Relaxed structures from a DFT study of the P vacancy at the In core of the perfect 60° dislocation in InP (F-43m)

They can include metastable forms and reference structures, such as a clean host or a free molecule. Learned potentials proposed many of the starting structures, and made any amorphous part.

The defect in the dipole's cell (In288P287, charge -2), relaxed in r2SCAN:
575
Lattice="19.6787 -20.5315 -0.9592 23.5939 20.5315 0.4259 0 0 16.707" pbc="T T T"
P 25.79 -0.429 -0.325
P 23.951 -3.821 -0.06
In 19.053 -2.97 -0.067
P 16.712 -3.881 0.037
In 26.366 -2.949 -0.05
P 21.719 -7.244 0.122
P 29.092 -7.17 0.138
In 24.126 -6.384 0.091
P 31.578 -3.542 0.087
P 21.499 -17.531 0.206
In 23.959 -16.655 0.2
P 24.132 -14.086 0.22
In 26.58 -13.249 0.228
P 26.642 -10.66 0.191
In 21.777 -9.806 0.197
In 29.077 -9.784 0.219
In 16.902 -6.422 0.204
In 31.517 -6.193 0.196
P 11.418 -0.632 0.233
In 16.766 -16.681 0.267
P 16.938 -14.125 0.328
In 19.333 -13.24 0.256
P 19.378 -10.681 0.256
In 14.601 -9.863 0.39
P 14.546 -7.329 0.403
In 34.194 -2.865 0.394
P 12.223 -10.741 0.523
In 12.062 -3.085 0.45
In 9.825 -6.618 0.637
P 42.122 -0.46 0.577
In 37.407 0.444 0.609
P 34.936 -0.386 0.679
In 33.069 3.979 0.682
P 7.41 -7.336 0.764
P 9.803 -4.129 0.797
P 37.958 2.965 0.767
In 5.355 -2.933 0.927
In 35.808 7.262 0.869
P 33.398 6.502 0.967
P 6.031 -0.445 1.137
In 1.301 0.467 1.101
In 31.016 10.678 1.105
In 8.564 0.388 1.16
P 9.208 2.902 1.192
In 28.704 7.297 1.188
P 28.633 9.834 1.218
In 11.795 3.612 1.282
P 11.773 6.261 1.259
P 26.33 6.418 1.335
In 14.189 7.218 1.329
P 14.208 9.834 1.263
In 16.645 10.682 1.333
In 23.888 10.692 1.321
P 16.725 13.265 1.328
P 23.952 13.25 1.348
In 26.349 14.145 1.299
In 26.526 3.87 1.431
P 19.121 6.393 1.397
In 21.527 7.252 1.39
P 21.489 9.815 1.353
In 19.171 14.102 1.367
P 19.4 16.663 1.427
P 26.545 16.696 1.39
In 21.854 17.55 1.433
P 14.924 -0.554 1.471
P 16.868 2.959 1.454
P 24.16 2.973 1.5
In 19.278 3.827 1.492
In 17.266 0.407 1.637
P 22.168 -0.453 1.73
P 29.443 -0.245 1.743
In 24.536 0.436 1.729
P 20.286 -3.843 2.04
In 22.67 -2.979 2.002
P 27.724 -3.725 2.069
In 15.5 -3.005 2.107
In 30.17 -2.746 2.106
In 31.185 1.612 2.079
P 25.394 -7.213 2.189
In 20.489 -6.394 2.203
In 27.818 -6.316 2.206
P 17.908 -17.57 2.337
In 20.33 -16.659 2.298
P 20.516 -14.099 2.338
In 22.934 -13.223 2.307
P 22.996 -10.654 2.285
P 30.278 -10.712 2.319
In 18.182 -9.82 2.346
In 25.419 -9.792 2.27
P 18.11 -7.273 2.291
P 32.729 -7.145 2.306
In 15.784 -13.233 2.421
P 15.799 -10.694 2.466
In 13.354 -6.489 2.504
In 35.201 -6.367 2.451
P 13.221 -3.967 2.515
P 35.384 -3.791 2.493
In 11.031 -9.932 2.628
In 37.897 -2.986 2.556
P 11.009 -7.419 2.704
P 38.529 -0.476 2.68
In 40.981 0.43 2.667
In 33.796 0.771 2.688
P 34.34 3.268 2.825
In 36.774 3.951 2.798
In 6.286 -6.444 2.87
In 8.774 -3.174 2.914
P 36.989 6.467 2.947
P 6.373 -3.908 2.996
In 32.233 7.318 3.077
P 2.437 -0.428 3.183
In 4.906 0.465 3.22
P 5.469 2.996 3.245
In 29.923 3.834 3.219
P 29.881 6.389 3.237
P 32.206 9.842 3.167
P 9.521 -0.731 3.279
In 7.984 3.8 3.275
P 8.102 6.388 3.28
In 10.569 7.197 3.334
In 27.458 10.706 3.311
In 13.006 10.763 3.335
In 13.56 0.261 3.436
P 13.142 2.844 3.394
P 15.455 6.373 3.434
In 25.125 7.274 3.419
P 17.864 9.815 3.426
P 25.073 9.828 3.401
In 20.285 10.669 3.442
P 27.486 13.249 3.372
In 22.782 14.115 3.444
In 15.561 3.785 3.51
P 22.743 6.396 3.483
In 17.879 7.238 3.476
P 20.365 13.235 3.452
P 23.01 16.671 3.512
In 25.43 17.587 3.49
P 20.535 2.974 3.598
P 27.57 3.015 3.59
In 22.925 3.841 3.574
P 18.546 -0.453 3.767
In 20.921 0.429 3.785
In 28.058 0.507 3.76
P 25.745 -0.476 3.852
P 23.933 -3.846 4.114
In 19.053 -2.97 4.108
In 26.347 -2.982 4.121
P 16.712 -3.878 4.214
P 21.711 -7.255 4.296
P 29.092 -7.166 4.31
In 24.118 -6.403 4.265
P 31.575 -3.528 4.26
P 21.499 -17.534 4.376
In 16.72 -16.683 4.403
In 23.959 -16.655 4.373
P 24.131 -14.086 4.394
In 19.325 -13.245 4.428
In 26.579 -13.248 4.402
P 19.371 -10.687 4.43
P 26.642 -10.66 4.365
In 21.771 -9.816 4.371
In 29.078 -9.781 4.391
In 16.905 -6.417 4.379
In 31.516 -6.184 4.363
P 11.419 -0.636 4.409
P 16.928 -14.129 4.497
In 14.614 -9.848 4.567
P 14.549 -7.317 4.58
In 12.062 -3.089 4.625
In 34.185 -2.826 4.556
P 12.236 -10.708 4.705
P 42.122 -0.463 4.744
P 34.869 -0.317 4.747
In 37.365 0.459 4.737
In 9.823 -6.624 4.811
P 7.41 -7.346 4.936
P 37.892 2.984 4.863
P 9.802 -4.133 4.972
In 5.356 -2.933 5.104
In 33.389 4.064 5.067
In 35.834 7.305 5.056
P 33.422 6.576 5.172
P 6.033 -0.446 5.313
In 8.566 0.389 5.336
In 1.301 0.463 5.273
In 28.684 7.283 5.322
In 31.014 10.665 5.27
P 9.211 2.903 5.368
P 31.034 3.246 5.427
P 11.775 6.262 5.436
P 14.21 9.835 5.438
P 28.627 9.826 5.376
In 11.799 3.613 5.46
P 26.307 6.429 5.517
In 14.192 7.218 5.506
P 21.491 9.813 5.53
In 16.647 10.682 5.508
In 23.889 10.691 5.494
P 23.954 13.249 5.524
P 16.727 13.266 5.499
In 19.174 14.1 5.543
In 26.35 14.145 5.471
P 14.924 -0.551 5.648
P 16.867 2.959 5.631
In 26.404 3.888 5.644
P 19.122 6.391 5.575
In 21.528 7.249 5.569
P 19.401 16.662 5.598
P 26.546 16.696 5.566
In 21.857 17.546 5.607
P 24.072 2.957 5.708
In 19.277 3.826 5.669
In 17.267 0.408 5.814
P 22.157 -0.464 5.909
P 29.301 -0.4 5.911
In 24.523 0.428 5.906
P 20.28 -3.849 6.217
P 27.679 -3.792 6.245
In 22.663 -2.988 6.177
In 15.502 -3.001 6.284
In 30.122 -2.861 6.294
In 31.379 0.906 6.276
In 25.41 -9.813 6.447
P 25.374 -7.239 6.366
In 20.487 -6.4 6.379
In 27.798 -6.366 6.384
P 17.886 -17.562 6.479
In 20.316 -16.663 6.457
P 20.51 -14.103 6.51
In 22.929 -13.232 6.482
P 22.986 -10.665 6.461
P 30.277 -10.71 6.492
In 18.184 -9.823 6.523
P 18.107 -7.275 6.467
P 32.729 -7.141 6.475
In 15.791 -13.236 6.6
P 15.802 -10.696 6.642
In 35.2 -6.358 6.615
P 35.386 -3.776 6.645
In 13.361 -6.478 6.683
P 13.223 -3.958 6.693
In 37.901 -2.974 6.724
In 11.045 -9.907 6.811
P 38.514 -0.457 6.812
In 40.974 0.437 6.824
P 11.014 -7.398 6.885
In 6.289 -6.447 7.043
In 34.02 0.672 6.974
In 36.92 3.92 7.016
In 8.777 -3.174 7.089
P 34.534 3.161 7.125
P 37 6.449 7.124
P 6.376 -3.91 7.171
In 32.25 7.376 7.28
P 2.436 -0.429 7.357
In 4.905 0.466 7.394
P 5.468 2.997 7.419
P 32.216 9.891 7.352
P 9.522 -0.73 7.455
In 7.983 3.801 7.45
In 29.875 4.091 7.49
P 8.101 6.388 7.455
P 29.85 6.593 7.461
In 10.569 7.198 7.509
In 27.458 10.705 7.476
In 13.006 10.765 7.508
P 27.487 13.249 7.543
In 13.562 0.264 7.613
P 13.147 2.847 7.573
P 15.458 6.374 7.612
In 25.119 7.287 7.608
P 17.867 9.814 7.603
P 25.071 9.836 7.582
In 20.289 10.668 7.621
P 20.367 13.234 7.629
In 22.784 14.113 7.621
P 27.618 3.024 7.726
In 15.569 3.786 7.692
P 22.739 6.398 7.667
In 17.883 7.236 7.656
P 23.01 16.67 7.688
In 25.431 17.584 7.666
P 20.507 2.967 7.791
In 22.883 3.843 7.784
P 18.542 -0.456 7.946
P 25.75 -0.467 8.03
In 20.916 0.424 7.965
In 28.068 0.508 7.969
P 23.929 -3.844 8.292
In 19.052 -2.973 8.286
In 26.342 -2.985 8.298
In 24.116 -6.403 8.442
P 16.71 -3.879 8.391
P 31.574 -3.555 8.442
P 21.49 -17.531 8.542
In 23.953 -16.657 8.545
P 26.64 -10.667 8.543
In 21.774 -9.815 8.549
P 21.71 -7.254 8.474
P 29.09 -7.181 8.49
In 31.518 -6.207 8.544
In 16.796 -16.679 8.599
P 24.129 -14.089 8.57
In 26.578 -13.254 8.579
In 19.336 -13.241 8.607
P 19.375 -10.684 8.608
In 29.077 -9.793 8.57
In 16.907 -6.417 8.556
P 11.419 -0.63 8.586
P 16.942 -14.124 8.677
In 14.619 -9.848 8.744
In 34.203 -2.888 8.743
P 14.551 -7.317 8.757
In 12.065 -3.081 8.804
P 12.242 -10.711 8.881
P 42.116 -0.454 8.907
In 37.469 0.439 8.942
In 9.827 -6.612 8.992
P 35.011 -0.417 9.006
P 7.413 -7.328 9.118
P 37.996 2.962 9.084
P 9.805 -4.123 9.152
In 33.446 4.064 9.247
In 35.852 7.302 9.231
In 5.355 -2.932 9.277
P 33.438 6.572 9.348
In 1.298 0.466 9.443
P 6.029 -0.444 9.488
In 8.562 0.389 9.511
P 9.208 2.903 9.544
P 31.091 3.209 9.509
In 31.019 10.685 9.459
In 11.796 3.614 9.635
P 11.774 6.262 9.611
In 28.649 7.38 9.561
P 14.209 9.835 9.612
P 28.616 9.899 9.577
In 26.353 14.138 9.65
P 26.31 6.429 9.698
In 14.19 7.219 9.681
P 21.494 9.814 9.712
In 16.645 10.686 9.68
In 23.894 10.692 9.682
P 23.955 13.25 9.704
P 16.724 13.271 9.668
In 19.171 14.106 9.714
P 26.547 16.692 9.742
P 14.926 -0.549 9.826
P 16.874 2.963 9.82
In 26.441 3.883 9.813
P 19.126 6.393 9.759
In 21.533 7.251 9.757
P 19.399 16.67 9.768
In 21.855 17.554 9.78
P 24.103 2.962 9.883
In 19.287 3.828 9.873
In 17.268 0.41 9.993
P 22.16 -0.46 10.088
P 29.314 -0.408 10.094
In 24.527 0.428 10.088
P 20.28 -3.847 10.395
P 27.675 -3.795 10.422
In 22.663 -2.986 10.356
In 31.421 0.865 10.392
P 25.372 -7.239 10.543
In 15.504 -2.999 10.462
In 30.121 -2.882 10.473
In 20.343 -16.66 10.645
P 22.987 -10.663 10.639
In 25.41 -9.813 10.625
P 18.109 -7.273 10.645
In 20.488 -6.397 10.557
In 27.797 -6.37 10.561
P 17.926 -17.566 10.681
P 20.516 -14.1 10.69
In 22.933 -13.23 10.661
P 30.276 -10.718 10.672
In 18.187 -9.821 10.701
P 32.728 -7.154 10.657
In 15.8 -13.234 10.779
P 15.806 -10.694 10.82
In 35.203 -6.383 10.799
P 35.394 -3.809 10.84
In 13.364 -6.478 10.86
P 13.225 -3.957 10.871
In 37.907 -2.99 10.907
In 11.049 -9.908 10.987
P 38.567 -0.482 11.023
In 41.011 0.434 11.015
P 11.017 -7.399 11.061
In 34.062 0.674 11.134
In 6.286 -6.434 11.222
In 36.961 3.922 11.195
P 6.373 -3.899 11.349
In 8.775 -3.168 11.268
P 34.579 3.156 11.294
P 37.01 6.45 11.303
P 2.428 -0.425 11.533
In 32.267 7.366 11.465
P 32.222 9.884 11.528
P 9.521 -0.725 11.633
In 4.9 0.465 11.571
P 5.461 2.997 11.594
In 7.978 3.798 11.626
In 29.922 4.068 11.598
P 8.099 6.385 11.633
P 29.869 6.575 11.622
P 13.141 2.847 11.749
In 10.567 7.193 11.686
In 27.453 10.721 11.693
In 13.005 10.755 11.687
P 27.485 13.262 11.735
In 13.561 0.265 11.79
P 15.455 6.377 11.788
In 17.879 7.243 11.832
In 25.134 7.274 11.802
P 17.863 9.821 11.778
P 25.075 9.827 11.768
In 20.285 10.676 11.796
P 20.363 13.243 11.803
In 22.781 14.121 11.797
In 25.43 17.587 11.841
P 27.66 3.02 11.894
In 15.559 3.788 11.868
P 22.752 6.396 11.853
P 23.007 16.679 11.864
P 20.567 2.982 11.982
In 22.967 3.843 11.995
P 18.551 -0.447 12.124
In 20.926 0.434 12.145
P 25.761 -0.464 12.205
In 28.086 0.502 12.155
P 23.931 -3.84 12.469
In 19.057 -2.966 12.465
In 26.345 -2.982 12.478
In 24.117 -6.4 12.62
P 16.716 -3.875 12.569
P 31.575 -3.56 12.619
P 21.498 -17.531 12.734
In 23.958 -16.657 12.729
P 24.13 -14.088 12.75
P 26.639 -10.666 12.721
In 21.775 -9.812 12.727
In 29.076 -9.794 12.748
P 21.711 -7.251 12.652
P 29.088 -7.182 12.668
In 16.909 -6.414 12.734
In 31.517 -6.211 12.723
In 16.802 -16.679 12.784
In 26.578 -13.253 12.758
In 19.338 -13.239 12.786
P 19.376 -10.682 12.787
P 11.419 -0.63 12.763
P 16.945 -14.123 12.858
In 14.621 -9.849 12.921
P 14.554 -7.317 12.934
In 34.203 -2.89 12.922
In 12.064 -3.081 12.981
P 12.245 -10.716 13.056
P 42.123 -0.456 13.108
In 37.477 0.439 13.121
In 9.827 -6.613 13.167
P 35.023 -0.425 13.173
P 7.411 -7.323 13.291
P 9.804 -4.124 13.327
P 38.004 2.96 13.275
In 33.468 4.025 13.409
In 35.84 7.295 13.407
In 5.354 -2.93 13.458
P 33.435 6.548 13.533
In 1.302 0.466 13.63
P 31.11 3.185 13.623
In 31.016 10.692 13.626
P 6.027 -0.442 13.666
In 8.561 0.389 13.69
P 9.205 2.903 13.721
In 11.793 3.613 13.813
P 11.772 6.261 13.79
In 28.697 7.317 13.759
P 14.207 9.834 13.793
P 28.634 9.853 13.761
In 26.347 14.15 13.835
P 19.122 6.396 13.93
P 26.342 6.414 13.886
In 14.188 7.218 13.859
In 21.529 7.256 13.929
P 21.488 9.819 13.885
In 16.645 10.682 13.862
In 23.888 10.696 13.856
P 16.725 13.265 13.856
P 23.951 13.254 13.879
In 19.171 14.103 13.897
P 26.543 16.701 13.922
P 14.926 -0.549 14.002
P 16.869 2.963 13.988
In 19.279 3.83 14.031
P 19.401 16.666 13.956
In 21.856 17.553 13.962
P 24.246 2.995 14.093
In 26.644 3.88 14.077
In 17.268 0.411 14.169
P 22.181 -0.441 14.265
P 29.306 -0.414 14.276
In 24.551 0.448 14.267
In 22.674 -2.971 14.535
In 31.435 0.839 14.492
P 20.29 -3.837 14.573
P 27.678 -3.792 14.6
In 15.504 -2.999 14.639
In 30.123 -2.877 14.646
P 25.373 -7.236 14.721
In 20.492 -6.389 14.735
In 27.797 -6.365 14.738
In 20.333 -16.661 14.831
In 22.933 -13.229 14.839
P 22.988 -10.662 14.817
In 25.411 -9.81 14.802
P 18.113 -7.27 14.823
P 32.728 -7.148 14.84
P 17.911 -17.565 14.877
P 20.515 -14.1 14.87
P 30.276 -10.713 14.852
In 18.186 -9.819 14.88
In 15.793 -13.235 14.957
P 15.804 -10.695 14.999
In 13.365 -6.476 15.036
In 35.202 -6.374 14.982
P 13.225 -3.956 15.047
P 35.392 -3.799 15.026
In 37.903 -2.983 15.09
In 11.056 -9.903 15.16
P 11.019 -7.395 15.237
P 38.538 -0.471 15.226
In 40.99 0.436 15.205
In 34.054 0.664 15.289
In 6.286 -6.443 15.402
In 8.775 -3.172 15.445
In 36.944 3.919 15.379
P 6.373 -3.906 15.526
P 34.571 3.137 15.479
P 37.005 6.446 15.478
In 32.252 7.412 15.632
P 2.434 -0.425 15.717
P 32.224 9.916 15.697
P 9.52 -0.729 15.809
In 4.904 0.466 15.752
P 5.466 2.997 15.776
In 7.981 3.8 15.806
P 8.101 6.387 15.812
P 29.916 6.472 15.81
P 13.141 2.845 15.924
In 10.567 7.197 15.865
P 25.074 9.831 15.935
In 27.459 10.708 15.857
In 13.005 10.76 15.867
P 27.486 13.251 15.908
In 13.56 0.263 15.966
In 15.559 3.787 16.042
In 30.432 3.962 16.017
P 15.453 6.374 15.965
P 22.748 6.398 16.017
In 17.877 7.24 16.007
In 25.133 7.279 15.964
P 17.862 9.816 15.957
In 20.283 10.672 15.973
P 20.363 13.238 15.983
In 22.78 14.118 15.975
P 23.007 16.675 16.044
In 25.428 17.59 16.023
P 20.543 2.976 16.133
In 22.932 3.842 16.119
P 27.979 3.084 16.167
P 18.548 -0.452 16.298
In 20.923 0.431 16.317
In 28.119 0.534 16.363
